First-principles data

Formula; System; Theory; Remark; ¹⁷O QCC (C_Q) [MHz]
amorphous GaZnO_x (Ga/Zn = 5/1); "O atom (bonded to 3 Ga; 2.41 Å from the defect) at an O vacancy (charge +2; the missing O was bonded to 2 Ga and 1 Zn; nearest metals Ga at 2.0 Å, Zn at 2.4 Å, Ga at 2.9 Å, Ga at 3.0 Å and Ga at 3.1 Å)"; HSE06 on r2SCAN geometries; "such values missed their lab check; a learned potential made the glass; includes a lasting rearrangement of the glass"; 3.94